monoclinic copper(II) fluoride by MS2 (remark: in its own antiferromagnetic order) => magnetization M 0.0 μB per atom
Fe3Al2Si3O12 in Ia-3d by revPBE => magnetization M 0.2 μB per atom
rhombohedral vanadium(III) chloride in R-3 by AM05 (remark: it relaxed far from the starting structure) => magnetization M 0.5 μB per atom
B2 ZrRu by PBE+D3 => magnetization M 0.0 μB per atom